First-principles data

| Crystal | Space group | Case | Functional | Remark | Result |
|---|---|---|---|---|---|
| Zn4TeSSe2 | Cm | - | PET-OMat-S (machine-learned potential) | - | K_0 53 GPa |
| VCrFe4Pt18 | I4/mmm | -1.6% biaxial strain in the (001) plane | DFT-r2SCAN | not the ground state | net magnetic moment μ 1.00 μ_B/atom |